DFT results

H_i point defect near the interface of a-HfO$_2$ on a-InGa$_3$Zn$_2$O$_8$, 0.9 Å into the amorphous InGa3Zn2O8 from interface 1, bonded to 1 O at charge +1, bonded to 1 O at charge -1, Fermi level at the VBM of amorphous InGa3Zn2O8, against H2 molecules | HISS (remark: one site in one model; not checked against measurements) | E$_{form}$(q = +1) -4.28 eV
Al$_2$O$_3$ in non-crystalline form, reaction Al-O + H2O → Al-OH + H-O of one molecule with one Al-O bond, scission of a representative 1.79 Å bond, with 4 O around the attacked aluminum and 3 Al around the leaving oxygen, whose other bonds lie 125° and 134° from it | r2SCAN on r2SCAN+rVV10 geometries (remark: not checked against measurements; a learned potential made the glass; other bonds change too; the search is unsure in glasses with a metal) | E(pre-reaction complex) − E(empty glass) − E(free molecule) 0.35 eV